Simulation summary

- Ag$_2$SnAsSe$_4$ (P1, No. 1), neutral Se monovacancy (next to 3 Ag, 1 As and 2 Sn), 32 atoms per supercell: DFT (r2SCAN) average outward movement of the atoms coordinating the defect site 0.024 angstrom, largest displacement magnitude among host-lattice atoms 0.492 angstrom